{"compound": "α-Al2O3", "space_group": "R-3c", "system": "As on O's site, charge +5, As relaxed off the site, like an interstitial beside a vacancy, no free-carrier scattering, 1e20 defects/cm³, 300 K, relaxation-time approximation", "method": "PBEsol (partly with r²SCAN force constants) + T-matrix and Boltzmann transport", "remark": "the same calculation in r2SCAN missed its lab check on dopants that give free carriers; the defect's scattering is probably a little low; rough, as an atom is too loosely held to be harmonic", "frequency below which phonons contribute 50% of κ_L [THz]": 4.6, "phonon mean-free-path threshold below which 50% of heat conduction occurs [nm]": 23}
{"compound": "otherwise H-passivated Si(110) surface", "system": "reaction Ge2H6(g) → GeH3* + GeH3* (dissociative adsorption; GeH3 goes to the Si atom and GeH3 to the Ge atom) at two bonded surface atoms (bare Si and bare Ge), slab model with a 1.25 nm² lateral cell", "method": "r²SCAN+rVV10", "remark": "this method missed its lab check on barriers", "ΔE‡ (from the adsorbed state) [eV]": 0.54, "ΔE_TS with reactants at infinite separation as reference [eV]": 0.01, "max(E_j − E_i) over all states i and later states j of the reaction path [eV]": 0.54}
{"compound": "bare (100) face of TiN", "system": "tetrakis(dimethylamido)hafnium adsorbed on a full inhibitor layer of butanal (bound by butanal → C4H7O* + ½ H2; 5.6 per nm²), less one molecule per cell,, 1.78 nm² of surface per supercell", "method": "transition-state theory on rev-vdW-DF2//r²SCAN+rVV10", "remark": "not checked against measurements; with estimated vibrations", "log10 of the first-order rate constant for molecular desorption in s⁻¹ at 150 °C": 12.6}
{"compound": "gas-phase dissociative ionization e⁻ + BCl(NEt2) → B(NEt2) + Cl⁺ + 2 e⁻", "method": "ωB97M-V//ωB97X-D3(BJ)", "remark": "not checked against measurements", "thermochemical onset at 0 K [eV]": 16.64}
{"compound": "BaCu₂P₄", "space_group": "Fddd, #70", "system": "structure optimized with r2SCAN, axes chosen so that c > b > a", "method": "r²SCAN + spin-orbit coupling", "a-axis ρ₀λ figure of merit in the constant-mean-free-path approximation [×10⁻¹⁶ Ω m²]": 106, "product of bulk resistivity and electron mean free path for current along b, with constant mean free path [×10⁻¹⁶ Ω m²]": 90.3, "ρ₀λ product along c (constant mean free path approximation) [×10⁻¹⁶ Ω m²]": 98.2, "product of bulk resistivity and electron mean free path ρ_0λ (constant λ, conductivity averaged over directions) [×10⁻¹⁶ Ω m²]": 97.6}
{"compound": "gas-phase ion-pair formation e⁻ + Mo(cod)(CO) → Mo(cod)⁻ + CO⁺ + e⁻", "system": "cod: 1,5-cyclooctadiene", "method": "ωB97M-V//ωB97X-D3(BJ)", "remark": "not checked against measurements; a ground state's spin is unsure; spin-contaminated", "thermochemical onset at 0 K [eV]": 15.11}
{"compound": "Ni(CO)4 adsorbed on Ni/Si-terminated NiSi(111) precovered with 2.6 H per nm²", "system": "1.16 nm² cell", "method": "r²SCAN+rVV10//rev-vdW-DF2", "remark": "the same calculation in rev-vdW-DF2 missed its lab check on clean surfaces; an adsorbed state may be short-lived", "adsorption energy E_ads (negative = bound) [eV]": -1.04, "change in adsorption energy relative to the clean surface (positive = weaker binding) [eV]": 0.44}
{"compound": "SiClI₂(ads) → SiClI(ads) + I(ads) on Si-terminated TaSi₂(101̄2)", "method": "rev-vdW-DF2", "Si-I bond length in the transition state (breaking bond) [Å]": 3.27, "rigid-slab imaginary frequency at the first-order saddle point, given as a positive number [cm⁻¹]": 52, "Bader charge on the adsorbate in the transition state (net) [e]": -0.53, "ΔE_ZPE‡ for the forward reaction [eV]": -0.01}
{"compound": "a-HfO₂ with a surface OH coverage of 6.7 per nm²", "system": "reaction O-[C3H9Si]* + Hf(MeCp)2Me2 → O-Hf(MeCp)2Me* + [C3H9Si]Me (Hf(MeCp)2Me2 = dimethylbis(methylcyclopentadienyl)hafnium) at a full inhibitor layer of (dimethylamino)trimethylsilane (bound by SiMe3(NMe2) + H* → SiC3H9* + C2H7N; 2.5 per nm²), 1.19 nm² of surface per supercell", "method": "r²SCAN+rVV10", "remark": "not checked against measurements; from a constrained structure, not a true saddle; one patch of a glass that a learned potential made", "ΔE‡ relative to the separated reactants [eV]": 3.00, "barrier height measured from the adsorbed state [eV]": 3.74}
{"compound": "R3m-phase InGaZnO₄ doped on the In site at Ce/(Ce + In) = 25 at.% (3.1×10²¹ Ce atoms/cm³)", "system": "crystalline, Ga and Zn in distinct layers, ordered neutral dopants, lattice constants fixed at pristine r2SCAN values, SOC neglected", "method": "r2SCAN", "remark": "the same calculation in HSE06 missed its lab check; dopant states pin the Fermi level, so the carrier count is an estimate", "m_opt,∥c (undoped host, RBA, matched electron concentration) [m0]": 0.377, "optical effective mass normal to c of the undoped host at the same electron density in the rigid-band approximation [m0]": 0.373}
{"compound": "InGaZnO₄ in a low-density amorphous state at 4.75 g/cm³", "system": "In atom (bonded to 4 O; 2.13 Å from the defect) at an O vacancy holding one H (charge +1; as H on metal; the missing O was bonded to 2 In and 1 Ga; nearest metals Ga at 1.7 Å, In at 2.1 Å, Zn at 3.3 Å, In at 3.4 Å and In at 3.6 Å)", "method": "HSE06 on r²SCAN geometries", "remark": "such values missed their lab check, which had only other elements; a learned potential made the glass; includes a lasting rearrangement of the glass; the sign means little, as η is near 1", "QCC C_Q for In-115 [MHz]": -405}
{"compound": "β-Si3N4(0001) with 6.0 NH2 and 6.0 NH per nm²", "system": "band of the symmetric N-H stretch of hydrogen-bonded NH2 bonded to Hf and Si (one mode per cell) at the reacting site before the step N-HfCl3* + NH3 → N-HfCl2(NH2)* + HCl (earlier: HfCl4 binds at N-H and loses Cl as HCl), 1.5 nm² cell", "method": "rev-vdW-DF2", "remark": "such values missed their lab check in r2SCAN+rVV10", "harmonic frequency ω [cm⁻¹]": 3267}
{"compound": "freestanding Ga₂O₃ membrane with (001) faces and 6 cation layers, taken from the β polymorph (C2/m)", "system": "indexed on a 12.2 × 3.0 × 5.8 Å cell, 2×1 cell, with 1 × (O replaced by 2 Cl) on each face per 37 Å² cell", "method": "LDA on r²SCAN+rVV10 geometries", "remark": "not checked against measurements", "γ_surf (mean of both faces, relative to the crystal and free HCl and H2O at 0 K) [J/m2]": 0.7, "energy relative to the bulk β (C2/m) phase and free HCl and H2O at 0 K [meV per cation]": 137.3, "energy of the exchange reaction between the bare film and HCl, evolving H₂O, per O replaced by 2 Cl (negative if exothermic) [eV]": -2.299, "magnitude of the vacuum potential step across the slab [eV]": 0.00}
{"compound": "dissociative electron capture by gaseous MoCl₅(SH) to form the MoCl₅⁻ anion and neutral SH", "method": "PBE0-D3(BJ)//ωB97X-D3(BJ)", "remark": "not checked against measurements", "thermochemical onset at 0 K [eV]": -3.34}
{"compound": "ordinary-density a-SiO₂ from a bond-switching model, with one extra Mg atom", "system": "q = +2, midgap Fermi level, mean over the most stable site in each supercell", "method": "PBEsol on r²SCAN geometries", "remark": "not checked against measurements; the glass is a bond-switching model", "incorporation energy with respect to bulk Mg [eV]": 0.01, "solution energy relative to a free Mg atom [eV]": -1.70}
{"compound": "interstitial H in amorphous In-Ga-Zn oxide (In:Ga:Zn = 4:1:1)", "system": "Fermi level at the conduction band minimum, against ½H2", "method": "HSE06 (relaxed in HSE06)", "remark": "a learned potential made the glass; the activation energy is too high, to judge by measurements", "σ(E_f,min + E_m,LR) over samples, q = +1 [eV]": 0.06}
{"compound": "H₂S on NH₂/H-terminated AlN(101̄0), one NH₂ per top Al and one H per top N", "system": "adsorbed as the whole molecule, 1.08 per square nanometre", "method": "r²SCAN+rVV10", "remark": "at best metastable, as a reacted form is lower in r2SCAN+rVV10", "surface preparation energy (distortion to the adsorption geometry) [eV]": 0.03, "E(adsorbate in adsorbed geometry) − E(relaxed free adsorbate) [eV]": 0.01, "ΔE_int of the deformed adsorbate and slab [eV]": -0.40, "non-local dispersion part of the adsorption energy [eV]": -0.13, "adsorption-induced change in zero-point energy [eV]": 0.05, "top harmonic vibrational wavenumber of the adsorbate [cm⁻¹]": 2675}
{"compound": "an isolated pair of neutral Rb and Cs atoms", "system": "lowest electronic state found, relative to the separate atoms", "method": "scalar-relativistic PBE0", "remark": "not checked against measurements", "pair potential V(r) at r = 3.75 Å [eV]": -0.254}
{"compound": "surface reaction AlHBr* → AlBr* + H* on the Al-terminated γ-TiAl(110) surface", "method": "harmonic transition-state theory on optB88-vdW//rev-vdW-DF2", "remark": "the same calculation in rev-vdW-DF2 missed its lab check on barriers; no saddle was found on the path", "log10 of the rate constant of the forward reaction in s⁻¹ at 200 °C": 12.5, "log10 of the rate constant of the forward reaction in s⁻¹ at 300 °C": 12.7, "log10 of the rate constant of the forward reaction in s⁻¹ at 400 °C": 12.9, "common logarithm of the rate constant of the back reaction in s⁻¹ per site, at 300 °C and unit coverages": 8.5}
{"compound": "a-InGaO (In:Ga = 1:5)", "system": "Ga atom (bonded to 4 O; 3.40 Å from the defect) at interstitial H (charge -1; as H on metal; nearest metals Ga at 1.5 Å, Ga at 2.8 Å, Ga at 3.1 Å, Ga at 3.3 Å and In at 3.4 Å)", "method": "r2SCAN", "remark": "not checked against measurements; a learned potential made the glass; usually not the lowest form at this charge; without the cell's charged background, about 0.2 eV higher per unit of positive charge; with the core hole its sign may differ", "Ga 1s binding energy shift in the initial-state approximation, relative to the Ga mean in the pristine film [eV]": 0.07, "change in the atom's initial-state Ga 1s binding energy on introducing the defect [eV]": -0.02}
{"compound": "amorphous In-Ga-Zn-O (In:Ga:Zn = 1:2:1)", "system": "O atom (bonded to 1 In and 2 Ga; to 2 In and 2 Ga without the defect; 2.34 Å from the defect) at interstitial H (charge -1; as a hydroxyl; nearest metals Ga at 2.3 Å, Zn at 2.3 Å, In at 2.6 Å, Ga at 2.8 Å and Ga at 3.0 Å)", "method": "r2SCAN", "remark": "not checked against measurements; a learned potential made the glass; it may ionize in a larger cell; metals trap two of the electrons, and in HSE06 such forms are almost never as stable as charge +1; without the cell's charged background, about 0.2 eV higher per unit of positive charge; with the core hole its sign may differ", "O 1s binding energy shift in the initial-state approximation, relative to the O mean in the pristine film [eV]": -0.29, "change in the atom's initial-state O 1s binding energy on introducing the defect [eV]": -0.97}
{"compound": "clean ruthenium (0001) surface", "system": "reaction Hf(NMe2)4 → Hf(NMe2)3* + NMe2* (Hf(NMe2)4 = tetrakis(dimethylamido)hafnium) at a full inhibitor layer of hexafluoroacetylacetone (enol) (bound by Hhfac → C5HO2F6* + ½ H2; 2.5 per nm²), A = 1.57 nm², P = 10 Pa", "method": "transition-state theory on r²SCAN+rVV10", "remark": "not checked against measurements; an unconfirmed saddle; the inhibitors move aside, over an unknown barrier; with estimated vibrations", "log10 A (s⁻¹), reaction from the adsorbed state, 250 °C": 8.6, "log10 of the rate constant from the adsorbed state in s⁻¹ at 250 °C": -9.5}
{"compound": "the gas-phase reaction Si(iBu)(OMe)3 → Si(OMe)3 + iBu", "method": "a collision-limit estimate on PBE0-D3(BJ)", "remark": "not checked against measurements", "upper bound on log10(k∞/s⁻¹) at 200 °C": -20.8, "upper bound on log10(k∞/s⁻¹) at 300 °C": -13.5, "upper bound on log10(k∞/s⁻¹) at 400 °C": -8.4}
{"compound": "Hf₀.₅Zr₀.₅O₂, tetragonal, S.G. P42/nmc, 6.25% of cation sites occupied by Ce", "system": "epitaxially strained to the (111) plane of the polar phase at -2% biaxial strain, in its own lowest-energy orientation, single Hf₁₅Zr₁₅Ce₂O₆₄ SQS", "method": "r2SCAN", "remark": "not checked against measurements; the tetragonal cell is distorted, and is tetragonal only on average", "⟨ε_∞⟩": 4.89}